Calculated properties

At the HSE06 hybrid DFT level, an Ar$_\text{i}$ center in cubic ordered ZnSe$_{0.25}$S$_{0.75}$ in P$\bar{4}$3m (an ordered alloy) (remark: the carriers may be the host's own; a lower state may be missing; the host's gap may be too narrow; this method missed its lab check) shows an ε(+2/0) − E$_{v}$ of 1.02 eV and an E$_{c}$ − ε(+2/0) of 2.01 eV.

At the transition-state theory on RPBE//r2SCAN+rVV10 level, the reaction O-Zr(C5H5)(NMe2)2* + H2O → O-Zr(C5H5)(NMe2)(OH)* + HNMe2 (co-reactant's ligand exchange; following O-H* + ZrCp(NMe2)3 → O-Zr(C5H5)(NMe2)2* + HNMe2; the grafted Zr is bonded to two O of the surface) on amorphous InGaZnO$_{4}$ surface with an OH density of 6.9 nm⁻² (1.16 nm² cell) (remark: r2SCAN+rVV10 missed its lab check on barriers; a higher saddle may lie on the way; a lower path may exist; one patch of a glass that a learned potential made; the products lie above the transition state; the saddle may be that of another motion) shows a log₁₀ of the rate of crossing the barrier from the gas, per free site, in s⁻¹, at p = 1 Torr and T = 100 °C of 0.1, a log₁₀ of the rate of crossing the barrier from the gas, per free site, in s⁻¹, at p = 1 Torr and T = 200 °C of 0.6, a log₁₀ of the rate of crossing the barrier from the gas, per free site, in s⁻¹, at p = 1 Torr and T = 300 °C of 0.9, a log₁₀ of the rate of crossing the barrier from the gas, per free site, in s⁻¹, at p = 1 Torr and T = 400 °C of 1.2, a log10[k(100 °C)/s⁻¹], starting from the adsorbed state of 8.2 and a log10[k(200 °C)/s⁻¹], starting from the adsorbed state of 9.3.

At the level of a mean-field microkinetic model on rev-vdW-DF2 (worse than guessing on published processes), ABC-type thermal ALD of Rh on Rh(100) with Rh(EtCp)(chd) (A), O$_{3}$ (B) and H$_{2}$ (C) (doses: 10 Pa for 2 s then 100 Pa for 10 s then 100 Pa for 10 s, with 5 s purges, chd: 1,3-cyclohexadiene) (remark: this model missed its lab check; the model has no sink for the precursor's carbon, so any that stays limits growth; saturation is unsure, as dense layers rebuild the surface; the precursor may go on decomposing, so the real window may end far lower; the film may be impure) shows a T$_{min}$ of the ALD window (scan range 50–400 °C) of 150 °C.

According to RPBE on r2SCAN geometries, a W$_\text{Ta}$ center in hexagonal tantalum nitride TaN in P$\bar{6}$2m (the lowest of the inequivalent sites) (remark: not checked against measurements; may not be converged with the cell's size) has a heat of solution of tungsten (references: bulk W and bulk Ta) of 1.81 eV.

According to DD-PBE0 on HSE06 geometries, the C$_\text{O}$-Lu$_\text{Hf}$ associate in monoclinic HfO$_{2}$ in P2$_{1}$/c (charge +2, spin 1/2, on the O site with 3 Hf at a mean 2.08 Å, about C1 symmetry, nucleus: Hf with 7 O at 2.08 to 2.20 Å, 2.91 Å from the atom with the most spin) has a local spin population from Voronoi analysis of 0.010 electrons.

According to r2SCAN+rVV10, WF6 adsorbed on α-cristobalite SiO2(101) with 4.9 Cl per nm² (coverage 0.61 per nm², intact) (remark: not checked against measurements) has an electronic adsorption energy ΔE$_{ads}$, exothermic negative of -0.31 eV.

At the TASK level, a Si vacancy near the Si$_{3}$N$_{4}$/Si(001) interface (9.3 Å into the Si from interface 1, at a site bonded to 4 Si) (remark: one site in one model; a nearby site is lower; a lower state of another sort isn't counted; the defect moves or rebonds away from this site; the same calculation in HSE06 missed its lab check) shows a 0/-1 CTL with respect to the VBM of Si of 0.41 eV.

According to r2SCAN ΔSCF on r2SCAN+rVV10 geometries, an O atom (in C2CoNO3; bonded to C; O-C 1.17 Å) of reacted Co(CO)3(NO) (split into C2CoNO3 (on Ir) and CO (on Ir)) on uncovered (111) face of iridium (coverage 0.98 per nm²) (remark: not checked against measurements; other products may be lower) has a ΔBE(O 1s) vs. O bonded to C in Co(CO)$_{3}$(NO)(g) (adsorbate-free surface work function Φ added) of -3.57 eV, an O 1s BE shift, initial-state part (adsorbate-free surface WF added, reference: O bonded to C in gas-phase Co(CO)$_{3}$(NO)) of -0.64 eV and an O 1s BE shift due to final-state effects, referenced to O bound to C in Co(CO)$_{3}$(NO) vapor (WF of the adsorbate-free surface added to the BE) of -2.93 eV.

At the HSE06 hybrid DFT level, Fe on Zr's site in monoclinic ZrO2 in P21/c (net spin 5 μB at charge -1 and 4 μB at charge -2) (remark: such values missed their lab check) shows an energy released on relaxing charge state -1 from the equilibrium geometry of charge state -2 to its own of 0.94 eV, a Huang–Rhys S of the final charge state -1 after a vertical transition at the geometry of charge state -2 of 16, an effective phonon energy at charge -1, -1/-2 configuration coordinate of 51 meV, an energy released on relaxing charge state -2 from the equilibrium geometry of charge state -1 to its own of 0.93 eV, a Huang–Rhys S of the final charge state -2 after a vertical transition at the geometry of charge state -1 of 17 and an effective phonon energy at charge -2, -1/-2 configuration coordinate of 49 meV.

At the G0W0@ωB97X-D3(BJ)//ωB97X-D3(BJ) level, gaseous TiCp(NMe2) (name: (cyclopentadienyl)(dimethylamido)titanium) (remark: not checked against measurements) shows an electron binding energy of occupied level 1, numbered downward from the highest with degenerate levels taken together of 5.8 eV, an electron binding energy of occupied level 2, numbered downward from the highest with degenerate levels taken together of 6.5 eV, an electron binding energy of occupied level 3, numbered downward from the highest with degenerate levels taken together of 7.9 eV, an electron binding energy of occupied level 4, numbered downward from the highest with degenerate levels taken together of 8.8 eV, an electron binding energy of occupied level 5, numbered downward from the highest with degenerate levels taken together of 8.9 eV and an electron binding energy of occupied level 6, numbered downward from the highest with degenerate levels taken together of 10.5 eV.

At the rev-vdW-DF2//r2SCAN+rVV10 level, Si(111) terminated with 1 ML H (one per top Si atom) and carrying an extra 3.5 H/nm² (1.15 nm² cell) (remark: a rebuilt layer, which a real surface needn't reach; r2SCAN+rVV10 missed its lab check on level shifts) shows a change in the vacuum level from the unmodified surface, with potentials aligned deep in the slab of 0.00 eV.

At the r2SCAN meta-GGA level, a Ga atom (bonded to 4 O; to 5 O without the defect; 3.37 Å from the defect) at interstitial H (charge -1; as a hydroxyl; nearest metals Zn at 2.3 Å, In at 2.6 Å, Ga at 2.8 Å, In at 2.9 Å and Zn at 3.0 Å) in amorphous mixed oxide of indium, gallium and zinc in the atomic proportions 5:1:3 (remark: such values missed their lab check; a learned potential made the glass; it may ionize in a larger cell; metals trap two of the electrons, and in HSE06 such forms are almost never as stable as charge +1) shows a ⁷¹Ga QCC (C_Q) of 15.1 MHz and a η$_{Q}$ of 0.45.

According to HSE06 hybrid DFT, interstitial H near the interface of Al2O3 on In-terminated InP(001) (6.1 Å into the InP from interface 2, the lower cation-terminated (001) face of InP against Al2O3, bonded to 1 P at charge +1, bonded to 1 In at charge -1) (remark: one site in one model; one charge is only metastable; this method missed its lab check) has a Fermi level position above the InP VBM where the stable charge state changes between +1 and 0 of 1.52 eV, a CTL (+1/0) depth below the InP CBM of -0.20 eV, a (+1/0) charge transition level above the VBM of amorphous Al$_{2}$O$_{3}$ of 2.77 eV and a depth of the (+1/0) defect level below the conduction band edge of amorphous Al$_{2}$O$_{3}$ of 2.67 eV.

At the r2SCAN+rVV10 level, initially bare NbN(100), after adsorbing 7.7 H per nm² (0.78 nm² cell) (remark: a rebuilt layer, which a real surface needn't reach; from a provisional projection) shows an ICOHP(H-N), mean for added H bonded to 1 N of -8.81 eV and an average H–N ICOBI of added H atoms coordinated to 1 N of 0.85.

According to LAK on r2SCAN geometries, a Zn atom (bonded to 4 O at 1.96 to 2.12 Å) in amorphous In-Ga-Zn oxide (In:Ga:Zn = 2:3:1) (defect-free, quenched sample 7) (remark: such values missed their lab check; a learned potential made the glass; the sign means little, as η is near 1) has a ⁶⁷Zn NMR quadrupolar coupling parameter C_Q of 25.7 MHz.

At the rev-vdW-DF2 level, substitutional In at the Al site 2.1 Å below the Al/Ru-terminated RuAl(110) surface shows an In z-coordinate relative to the top atoms of the clean slab (positive towards vacuum) of -2.06 Å, a distance of In from the ideal lattice position of 0.06 Å, a nearest-neighbor In–Ru distance of 2.65 Å, a nearest-neighbor In–Al distance of 2.98 Å, a Bader effective charge of In of 0.46 e and a largest host-lattice atomic displacement u$_{max}$ of 0.15 Å.

According to LAK on r2SCAN geometries, an O vacancy holding one H (charge 0; as H on metal; the missing O was bonded to 3 Ga; nearest metals Ga at 1.5 Å, Ga at 1.7 Å, Ga at 2.7 Å, Ga at 2.8 Å and Ga at 3.4 Å) in amorphous Ga$_{2}$O$_{3}$ (a-Ga$_{2}$O$_{3}$) (remark: not checked against measurements; a learned potential made the glass; this form is never the stable one in HSE06) has an In, Ga and H hyperfine-induced ESR width (SD of the full spectrum about its centre) of 102.3 mT, a root-mean-square width of the entire electron spin resonance spectrum arising from indium, gallium and hydrogen hyperfine interactions (neglecting the nucleus that broadens it most) of 9.4 mT and a spin-density participation ratio normalised to a cell of about 180 atoms of 0.033.

According to DD-RSH-CAM, an Au$_\text{i}$ center in B3 AlP has a shortest Au–P bond length, q = +1 of 2.40 Å, a shortest Au–Al bond length, q = 0 of 2.44 Å and a shortest Au–Al bond length, q = -1 of 2.42 Å.

According to LAK ΔSCF on r2SCAN geometries, a Zn atom (neighbours O at 1.86, 1.87 and 1.97 Å; nearest metal Zn at 2.91 Å; 2.49 Å from the defect) at an O vacancy (charge +2; the missing O was bonded to 4 Zn; nearest metals Zn at 1.9 Å, Zn at 2.2 Å, Zn at 2.5 Å, Zn at 2.5 Å and Zn at 3.3 Å) in amorphous In-Zn-O with In:Zn = 1:5 (remark: not checked against measurements; a learned potential made the glass; without the cell's charged background, about 0.2 eV higher per unit of positive charge) has a core-electron binding energy shift ΔCEBE of Zn 2p from the Zn mean in the defect-free film of 1.12 eV.

According to transition-state theory on rev-vdW-DF2//r2SCAN+rVV10, the reaction N-H* + N-Sn(NMe2)3* → (N)2Sn(NMe2)2* + HNMe2 (later ligand exchange; following N-H* + Sn(NMe2)4 → N-Sn(NMe2)3* + HNMe2; the grafted Sn is bonded to one NH of the surface) on β-phase Si$_{3}$N$_{4}$(0001) at coverages of 6.0 NH$_{2}$ nm⁻² and 6.0 NH nm⁻² (1.50 nm² cell) (remark: r2SCAN+rVV10 missed its lab check on barriers; may be largely strain) has a lg(k/s⁻¹) for passage through the transition state at 100 °C of -0.9, a lg(k/s⁻¹) for passage through the transition state at 200 °C of 1.9, a lg(k/s⁻¹) for passage through the transition state at 300 °C of 3.8 and a lg(k/s⁻¹) for passage through the transition state at 400 °C of 5.1.

According to r2SCAN on r2SCAN+rVV10 geometries, a surface Ru atom (bonded to 3 H and 9 Ru, and to Si of the adsorbate; 0.1 Å above the adsorbate-free surface's top heavy atom) beside intact adsorbed SiH3(NEt2) on Ru(0001), with a full layer of H in fcc hollows (coverage 0.99 per nm²) has a ground-state partial charge on Ru from Bader analysis of 0.20 e and a Ru Bader charge (core-hole state, incl. hole charge) of -0.10 e.

According to HSE06 hybrid DFT, the O$_\text{P}$-Si$_\text{In}$ associate in cubic InP in F$\bar{4}$3m (charge +1, spin 1/2, about Cs symmetry, nucleus: Si with 1 O at 1.62 Å and 3 P at 2.30 to 2.37 Å, part of the defect, 4.22 Å from the atom with the most spin) (remark: this charge is never the stable one; the isotropic part lacks core polarization) has a smallest-magnitude principal value of the ²⁹Si hyperfine tensor of -11.8 MHz, an intermediate-magnitude principal value of the ²⁹Si hyperfine tensor of -11.9 MHz and a largest-magnitude principal value of the ²⁹Si hyperfine tensor of -18.2 MHz.

At the HSE06 ΔSCF on r2SCAN+rVV10 geometries level, a surface Zn atom (bonded to 3 O, and to N of the adsorbate; 1.3 Å below the adsorbate-free surface's top heavy atom) beside intact adsorbed HNMe2 on hydroxylated (0001) slab of wurtzite ZnO (bridging OH: 5.6 nm⁻²) (coverage 0.92 per nm²) (remark: the slab has an unscreened polarization field; the slab's own field lowers the top's lines by roughly 0.2 eV against the substrate's; its calibration, in a metal, may not carry over; a bond of the surface opens) shows a Zn 2p3/2 BE (vs. E$_{vac}$ of the adsorbate-free surface, one-point calibration to experiment) of 1024.33 eV.

According to r2SCAN meta-GGA, Ni on Y's site in cubic Y2O3 in Ia-3 (on the Y site with 6 O neighbours at a mean 2.28 Å, net spin 2 μB at charge -1 and 1 μB at charge -2, in a metastable form at charge -1) (remark: such values missed their lab check) has an energy released on relaxing charge state -1 from the equilibrium geometry of charge state -2 to its own of 1.54 eV.